DFT results

1. tetragonal ZnPt3Ni2 (P4/mmm, no. 123): r2SCAN spontaneous magnetization 0.37 T, P(E_F) -58 %
2. tetragonal Ni9CoZr2 (P4/mmm, no. 123): r2SCAN spontaneous magnetization 0.34 T, P(E_F) -82 %
3. triclinic VO5S (P-1, no. 2): r²SCAN+U spontaneous magnetization 0.13 T
4. Y2Ru3Ga5 (Ibam): r2SCAN spontaneous magnetization 0.031 T, P(E_F) -3 %